formula	system	method	remark	formation energy at the electrode's Fermi level (against graphite and O2 molecules) [eV]
C on O's site in a stack of amorphous HfO2 between TiN(001) electrodes with 5.2 more O per nm²	8.1 Å from the electrode's outer plane at interface 1, in the amorphous HfO2, at a site bonded to 4 Hf, 8.6×10¹³ per cm²	HSE06	one site in one model; the defect moves or rebonds away from this site; includes another atom's leaving its site; includes a wider rearrangement of the stack; not checked against measurements	7.63